DFT (LDA) gives SmMn2Si2 in I4/mmm a net magnetic moment μ of 1.7 μ_B/atom.
DFT-PBEsol gives a two-dimensional (2D) nanosheet of MnP2GeTe6 a net magnetic moment μ of 0.1 μ_B/atom.
AM05 gives RuPdSi4 in P4/mmm, no. 123 a formation energy of -0.4 eV atom⁻¹.
DFT-PBEsol gives L12 AuCu3 in Pm-3m, no. 221 an electronic density of states near the Fermi level (within about 0.2 eV) of 0.293 states/eV per atom and a mean magnitude of the group velocity on the Fermi surface of 8.555 10⁵ m/s.
SevenNet-l3i5 (machine-learned potential) predicts that Hf5CN4 in R-3m, no. 166 (-2% uniaxial strain along [0001]) has an average volume per atom of 12 Å^3/atom.
HSE06@PBE gives alumotantite (AlTaO4) (-1% uniaxial strain along [010]) a computed minimum vertical band gap of 5.385 eV.
SevenNet-l3i5 (machine-learned potential) gives OsSbS in P2_1/c, no. 14 an average volume per atom of 19 Å^3/atom.
DFT-PBE gives Sr2LaNbO6 in Amm2, no. 38 an average volume per atom of 18 Å^3/atom.